Calculated properties

Q: What does MACE-MPA-0+D3(BJ) (machine-learned potential) give for the (010) surface plane of alumotantite (aluminum tantalate) (film 17.1 angstroms in thickness)?
A: The specific surface energy is 1.46 J/m^2.

Q: What does DFT (r2SCAN) give for the ordered Ge0.5Si0.5O2 (100) surface (space group No. 113) (film 8.5 angstroms in thickness) (remark: doubtful: it includes the strain energy of another functional's geometry)?
A: The specific surface energy is 1.26 J/m^2.

Task: estimate the DFT (r2SCAN) result for the As2 Co2 Sr1 (101) surface (space group No. 139) (film 7.4 angstroms in thickness).
Answer: vacuum work function 4.02 eV

Q: What does DFT (PBEsol) give for the Au1 Mg3 (0001) surface (space group No. 194) (film 17.0 angstroms in thickness) (remark: doubtful)?
A: The density of states N(E) averaged over approximately EF ± 0.2 eV is 0.346 states/eV per atom.

Q: What does SCAN give for a substitutional antimony impurity at the tin site in ordered Sn0.5Si0.5O2 (space group No. 20) (1/4 substitution)?
A: The total magnetization of the cell is 1 Bohr magnetons and the highest spin moment of any atom is 0.220 Bohr magnetons.

Q: What does DFT (PBEsol) give for the Mo2 W1 (100) surface (space group No. 69) (film 7.8 angstroms in thickness)?
A: The average nearest-neighbor distance is 2.599 Å, the vertical distance between the film's topmost and bottommost nuclei is 6.061 Å and the closest atom–atom distance is 2.510 Å.

Task: estimate the r²SCAN+rVV10 result for the copper (001) surface (film 10.7 angstroms in thickness) (remark: doubtful: it includes the strain energy of another functional's geometry).
Answer: specific surface energy 1.99 J/m^2
Experiment gives Cu (Fm-3m) a mean surface energy of 1.65 J/m² (solid-vapour).

Task: estimate the DFT (PBEsol) result for a substitutional phosphorus impurity at the carbon site (site 2 of 2) in C3 Hf4 N1 (space group No. 166) (1/12 substitution).
Answer: a 3.269 Å, lattice parameter c 31.95 Å, mean dopant-site bond length (CN = 6) 2.423 Å and relative variation of the volume per atom 2.499 %